DFT results

* F3Si-OSiF3 reacting with HF + H2O: CCSD(T) (PySCF, basis: jun-cc-pV(T+d)Z, threshold: 0.0001) barrier 0.134 eV, reaction energy -0.082 eV
* reaction F3Si–OCH3 + HF + HF → products: OrbMol (a learned potential, on PBE0 structures) barrier -0.023 eV, reaction energy -0.224 eV
* SiO-loss channel of H3Si–OSiF: MP2 (PySCF) barrier 1.764 eV, reaction energy 1.601 eV
* CH2CHF leaving H3Si-CH2CHF2: OrbMol (a learned potential, on PBE0 structures) barrier 1.600 eV, reaction energy -0.365 eV